First-principles data

Na4RuN3 (Cc, #9) / DFT-r2SCAN / volume per atom: 16 Å^3/atom
Ni5Sb (Cmmm) / DFT-r2SCAN / DOS at the Fermi level: 1.16 per eV per atom
Tm2Mn12P7 (P-6) / DFT-r2SCAN / mean net atomic charge of Tm from Bader analysis: 1.63 e / mean net atomic charge of Mn from Bader analysis: 0.57 e / mean net atomic charge of P from Bader analysis: -1.45 e
Mg2MnNpO8 (Cmmm) / DFT-HSE06 / computed direct gap E_g^dir: 0.53 eV / computed band gap with SOC: 0.50 eV